MnTiTeO6 (P-31c, No. 163) / HSE06 / high-frequency dielectric constant 4.26 / real part of the refractive index 2.06 / birefringence Δn 0.281 / sub-bandgap reflectance 0.120 / αe 13.1 Å³ per formula unit